First-principles data

When a neutral Ge-on-Fe antisite in YFeGe2 in R-3m (32-atom cell, from the pure elements) is calculated with N12 (remark: not the ground state; doubtful: it includes the strain energy of another functional's geometry), the E_f is 0.64 eV.

We ran optPBE-vdW on the (10-10) PdCo5 surface in P-3m1 (d_slab = 8.8 Å) and found that its total magnetic moment per atom is 1.49 Bohr magnetons per atom.

We ran r²SCAN+D3(BJ) on a Bi-for-Se substitution (next to 3 Ta) in TaZrSe4 in P-3m1 (1-in-16 replacement) and found that its lattice parameter a is 3.640 Å, its unit-cell edge length c is 12.55 Å, its mean dopant-site bond length (CN = 3) is 2.939 Å and its ΔV_atom/V_atom is 1.593 %.

When Sn substituting for In (site 2 of 3) in PtIn5 in Fmmm (1 in 20) is calculated with DFT-PBEsol (remark: doubtful), the substitutional energy is 0.15 eV.